First-principles data

formula  symmetry  theory  computed band gap [eV]
TaRe3Se6Te2  P-6m2  rev-vdW-DF2  0.00